First-principles data

Crystal & Symmetry & Case & experiment & Method & Remark & Result \\
\hline
Ni$_{5}$Ta & #65 & (100)-oriented surface, 3.6 Å film & - & HSE & - & theoretical E$_{g}$ 0.0 eV \\
InCu$_{4}$Pd & #216 & Ga substitutional on In (Ga$_\text{In}$), 1 in 4 & - & r²SCAN & - & substitution energy 0.4 eV \\
tetragonal TiBaO$_{3}$ & #99 & - & band gap = 3.4 eV & DD-RSH-CAM & - & theoretical E$_{g}$ 4.5 eV \\
wurtz-stannite Cu$_{2}$MgSiSe$_{4}$ & - & W substitutional on Si (W$_\text{Si}$), 1 in 4 & - & r²SCAN & - & total magnetic moment per cell 2 μ_B; largest local spin magnetic moment μ$_{spin}$ 1.243 μ_B \\
Pd2In3 & P-3m1 & V substituting for In (6-fold site), 1 in 18 & - & r²SCAN & - & unit-cell edge length a 4.560 angstrom; unit-cell parameter c 5.517 angstrom; avg. dopant–NN distance (6 neighbors) 2.774 angstrom; per-atom volume change ΔV/V$_{0}$ -0.503 % \\
LaRhAsF & P4/nmm & (101) surface, 10.9 Å film & - & rVV10 & - & WF 3.8 eV \\
SrPtAl6 & P4/mmm & Ag substituting for Pt, 1 in 4 & - & HSE & - & substitution energy 3.0 eV \\
Al$_{8}$PAs$_{7}$ & #146 & neutral P self-interstitial (P$_\text{i}$), 64-atom cell, from the pure elements & - & GGA-PBEsol & - & formation energy 2.1 eV \\
Ni$_{4}$IrNb & #216 & neutral Ir vacancy (V$_\text{Ir}$), 24-atom cell, from the pure elements & - & GGA-PBEsol & - & formation energy 2.8 eV \\
CaSrTe$_{4}$ & #125 & (100)-oriented surface, 6.8 Å film & - & GGA-PBEsol & - & theoretical lowest direct bandgap 1.252 eV \\
Pd4Au4Bi & I4/mmm & - & - & PET-OMAD-S (machine-learned potential) & - & heat of formation -0.1 eV/atom \\
Sc$_{7}$Y$_{7}$Te$_{2}$Se$_{12}$ & #146 & far pair & - & HSE & doubtful: it includes the strain energy of another functional's geometry & pair interaction energy (negative = attractive) -0.047 eV \\
MoVSn2S8 & P3m1 & - & - & HISS & - & largest local spin magnetic moment μ$_{spin}$ 1.407 μ_B \\
SrP & #189 & - & - & r2SCAN+D4 & - & theoretical largest energy gap near the Fermi level 0.757 eV; theoretical HOMO-LUMO gap 0.757 eV \\
ZnCa & #63 & - & - & GGA-PBEsol & - & DOS within ~0.4 eV of E$_{F}$ 0.774 states/eV per atom \\
CsCl-type UAs & - & (110)-oriented surface, 14.6 Å film & - & HSEsol & doubtful: it includes the strain energy of another functional's geometry & surface formation energy 1.0 J/m2 \\
Ga$_{3}$InMg$_{4}$Ba$_{2}$ & #115 & Li substitutional on Mg (Li$_\text{Mg}$) (site 2 of 3), 1 in 16 & - & r²SCAN & - & substitution energy 0.4 eV \\
Sn3SSe5 & P31m & - & - & PET-MAD-S 1.6+D3(BJ) (machine-learned potential) & - & c$_{44}$ 10.07 GPa; Poisson's ratio ν$_{H}$ in the Hill approximation 0.274 \\
Nb4Pd7Pt5 & Cm & - & - & PET-OMat-S (machine-learned potential) & - & shear sound speed (polycrystalline) 2.537 km s⁻¹; Debye temperature Θ$_{D}$ from the average sound velocity 337.3 K \\
L10 AuCu & P4/mmm & Sb substituting for Cu, 1 in 16 & - & BEEF-vdW & - & DOS within ~0.4 eV of E$_{F}$ 0.291 states/eV per atom \\
LaKGeS$_{4}$ & #4 & neutral S self-interstitial (S$_\text{i}$), 28-atom cell & undoped LaKGeS4 (monoclinic, P21): band gap = 3.4 eV & vdW-DF3-opt1 & - & theoretical largest energy gap near the Fermi level 2.255 eV; theoretical HOMO-LUMO gap 2.255 eV \\
α-TeVO$_{4}$ & #14 & (001)-oriented surface, 6.0 Å film & - & r2SCAN+rVV10 & - & magnetization M 0.2 μB/atom \\
Y8InSe4 & I4/m & (101) surface, 3.8 Å film & - & HSE & - & theoretical E$_{g}$ 0.0 eV \\
Al$_{3}$As$_{2}$Sb & #6 & neutral antisite Sb on the As sublattice (Sb$_\text{As}$) (site 3 of 4), 48-atom cell & - & GGA-PBEsol & - & theoretical largest energy gap near the Fermi level 0.839 eV; theoretical HOMO-LUMO gap 0.839 eV \\
perovskite CuRbF$_{3}$ & #140 & - & - & HSE & - & c$_{44}$ 24.05 GPa; highest zone-center phonon frequency of the computed cell 519.3 cm⁻¹; Poisson's ratio ν$_{H}$ in the Hill approximation 0.233; polycrystalline P-wave velocity 3.817 km s⁻¹; shear sound speed (polycrystalline) 2.252 km s⁻¹; Debye temperature Θ$_{D}$ from the average sound velocity 300.2 K \\
BaAgSi & P63/mmc & (11-20) surface, 10.9 Å film & - & r2SCAN+SOC & - & WF 3.1 eV \\
Sn$_{2}$OF$_{5}$ & #12 & - & - & HSE & - & theoretical largest energy gap near the Fermi level 3.321 eV; theoretical HOMO-LUMO gap 3.321 eV \\
MnCa$_{2}$Br$_{6}$ & #12 & 2D slab, 2 layers & - & rVV10 & - & conduction band minimum below the vacuum level 4.5 eV \\
Zr$_{3}$Y$_{5}$N$_{8}$ & #166 & Hf substitutional on Zr (Hf$_\text{Zr}$), 1 in 6 & - & PET-OMat-S (machine-learned potential) & - & substitution energy -0.1 eV \\
PdLaSi & #109 & (110)-oriented surface, 12.0 Å film & - & HSE & - & DOS within ~0.2 eV of E$_{F}$ 0.344 states/eV per atom \\
AuPtMg$_{2}$Ba & #107 & - & - & PET-MAD-S 1.6 (machine-learned potential) & - & cell volume per atom 24 Å3/atom \\
Tl$_{2}$YRbCl$_{6}$ & #146 & neutral Cu interstitial defect (Cu$_\text{i}$), 30-atom cell & - & MS1 & doubtful & total magnetic moment per cell 0.335 μ_B; largest local spin magnetic moment μ$_{spin}$ 0.053 μ_B \\